| Crystal | Case | Theory | Remark | Quadrupole coupling C_Q of ⁷¹Ga [MHz] |
|---|---|---|---|---|
| amorphous In-Ga-Zn-O (In:Ga:Zn = 1:3:2) | Ga atom (bonded to 4 O at 1.83 to 1.85 Å), quenched, defect-free, sample ID 3 | LAK on r2SCAN geometries | such values missed their lab check; a learned potential made the glass | 15.8 |